Simulation summary

formula  space group  method  remark  ΔE_mix vs. I4mm Pd₄SiGe₃ and I4mm Pt₄SiGe₃ [meV/atom]
Pd₃PtSiGe₃  No. 44  DFT-LDA  doubtful: it includes the strain energy of another functional's geometry  -3.842